Calculated properties

- Ga3Ir2Sr (space group Cmcm, No. 63): r2SCAN L* (CIELAB colour) 75, CIELAB a* 3, b* value 5, CIELAB chroma 6
- K2SeTe2Tl2 (space group C2/m, No. 12): r²SCAN+rVV10 L* (CIELAB colour) 67, CIELAB a* 12, b* value 17, CIELAB chroma 21
- AlCa4Ga3 (space group Pmm2, No. 25): r2SCAN L* (CIELAB colour) 79, CIELAB a* 5, b* value 3, CIELAB chroma 6
- Sr2Pd4ZnGe3 (space group P-4m2): r2SCAN L* (CIELAB colour) 83, CIELAB a* -5, b* value 12, CIELAB chroma 14
- LaS4ScY2 (space group P2/m, No. 10): r2SCAN L* (CIELAB colour) 79, CIELAB a* 8, b* value 34, CIELAB chroma 35
- Fe2Si7U3 (space group Cmmm, No. 65): r2SCAN L* (CIELAB colour) 77, CIELAB a* 1, b* value 4, CIELAB chroma 4
- PtSrZn (space group P4/nmm, No. 129): r2SCAN L* (CIELAB colour) 81, CIELAB a* 1, b* value 13, CIELAB chroma 13
- Pd4Zn2Zr3 (space group C2/m, No. 12): r2SCAN L* (CIELAB colour) 74, CIELAB a* 2, b* value 6, CIELAB chroma 7
- IrMo2Pt (space group Pmm2, No. 25): r2SCAN L* (CIELAB colour) 81, CIELAB a* 0.00, b* value -3, CIELAB chroma 3
- MoNb4Ti (space group P-3m1, No. 164): r2SCAN L* (CIELAB colour) 79, CIELAB a* 1, b* value 0.00, CIELAB chroma 1
- Ba2Ge6Pd (space group P-3m1, No. 164): r2SCAN L* (CIELAB colour) 76, CIELAB a* 1, b* value 3, CIELAB chroma 3
- As2La6SbSe3 (space group C2/m, No. 12): r²SCAN+rVV10 L* (CIELAB colour) 59, CIELAB a* -7, b* value -2, CIELAB chroma 7
- SrAg6Zn6 (space group Immm): r2SCAN L* (CIELAB colour) 90, CIELAB a* 0.00, b* value 5, CIELAB chroma 5
- Ag4As3SbSr2 (space group P-4m2, No. 115): r2SCAN L* (CIELAB colour) 65, CIELAB a* 0.00, b* value -4, CIELAB chroma 4
- La2Ag3Zn4Ga (space group P-4m2): r2SCAN L* (CIELAB colour) 82, CIELAB a* -1, b* value 6, CIELAB chroma 6
- Al3HfPt4 (space group R-3m, No. 166): r2SCAN L* (CIELAB colour) 81, CIELAB a* 1, b* value 10, CIELAB chroma 10
- Ca2PdPt4Si3 (space group P-4m2): r2SCAN L* (CIELAB colour) 79, CIELAB a* 2, b* value 8, CIELAB chroma 9
- Ga3LaRu2 (space group Cmcm, No. 63): r2SCAN L* (CIELAB colour) 76, CIELAB a* 3, b* value 7, CIELAB chroma 8
- Al12Ni (space group Im-3, No. 204): r2SCAN L* (CIELAB colour) 93, CIELAB a* 0.00, b* value 1, CIELAB chroma 1
- Ba3In3Zn8 (space group Immm, No. 71): r2SCAN L* (CIELAB colour) 86, CIELAB a* 0.00, b* value 1, CIELAB chroma 1
- CuGa2Y2 (space group C2/m, No. 12): r2SCAN L* (CIELAB colour) 73, CIELAB a* 6, b* value 6, CIELAB chroma 9
- BaTl2 (space group P63/mmc): r2SCAN L* (CIELAB colour) 84, CIELAB a* 1, b* value 9, CIELAB chroma 9
- CoNi4Ti5 (space group P4/mmm, No. 123): r2SCAN L* (CIELAB colour) 71, CIELAB a* -1, b* value -8, CIELAB chroma 8
- Ni8ScZr3 (space group R3m, No. 160): r2SCAN L* (CIELAB colour) 83, CIELAB a* 3, b* value 9, CIELAB chroma 9
- NaCl-type thorium nitride: r2SCAN L* (CIELAB colour) 80, CIELAB a* -7, b* value 49, CIELAB chroma 49
- Al4AuZn (space group P4/mmm, No. 123): r2SCAN L* (CIELAB colour) 77, CIELAB a* -3, b* value -13, CIELAB chroma 13
- Au8Sn2Zn (space group C2/m, No. 12): r2SCAN L* (CIELAB colour) 89, CIELAB a* 0.00, b* value 7, CIELAB chroma 7
- C2Sb2Sc3Zr (space group P3m1, No. 156): r2SCAN L* (CIELAB colour) 76, CIELAB a* 3, b* value 3, CIELAB chroma 4
- In5ZnZr6 (space group Cmmm, No. 65): r2SCAN L* (CIELAB colour) 73, CIELAB a* 3, b* value -1, CIELAB chroma 3
- Sr4As3 (space group I-43d): r²SCAN+rVV10 L* (CIELAB colour) 53, CIELAB a* 0.00, b* value -20, CIELAB chroma 20
- Y2PdAg (space group P4/mmm): r2SCAN L* (CIELAB colour) 73, CIELAB a* -1, b* value 17, CIELAB chroma 17
- SrPdSi (space group P21/c): r2SCAN L* (CIELAB colour) 77, CIELAB a* -1, b* value 6, CIELAB chroma 6